Task: estimate the SCAN result for a neutral missing aluminum atom (5-fold site) in Al₄Ba (I4/mmm, no. 139) (under +1.5% of biaxial strain in the (001) plane, 25-atom cell, Al-rich) (remark: doubtful: it includes the strain energy of another functional's geometry).
Answer: E_f 1.44 eV

Task: estimate the DFT (LDA) result for a sheet of Sn8TeS3Se4.
Answer: average nearest-neighbor distance ⟨d_NN⟩ 2.653 Å, thickness d from the bottommost to the topmost atom 3.113 Å, a 8.341 Å, average nearest-neighbor distance for sulfur atoms 2.545 Å and average nearest-neighbor distance for tellurium atoms 2.893 Å

Q: What does DFT (r2SCAN) give for nitrogen replacing carbon (next to 3 Si and 1 Ta) in WTaSi₂C₄ (P3m1, no. 156) (1 in 16)?
A: The density of states within about 0.4 eV of the Fermi energy is 0.345 states/eV per atom.

Task: estimate the WC result for a sheet of Ga6Se3Te2S (remark: doubtful).
Answer: E_vac − E_CBM 3.43 eV